Formula, Symmetry, System, Functional, Result
HfTiMo2N4, C2/m, "(010) surface, 7.2 Å film", r²SCAN, electron work function 3.3 eV
FeTlNa₂O₄, P2/m, "substitutional Al on the Tl site, substitution level 1/4", r2SCAN+rVV10, calculated widest gap in the density of states around E_F 1.387 eV; calculated energy of the lowest unoccupied state relative to the highest occupied state 1.387 eV